formula; symmetry; method; density [g/cm³]; mean distance to the nearest neighbour [Å]; lattice constant a [Å]; lattice constant c [Å]; mean distance from the Hf site to its 10 nearest neighbours [Å]
Ag₃AuHf₂; P4mm, #99; r2SCAN; 13.22; 2.873; 3.524; 8.871; 2.916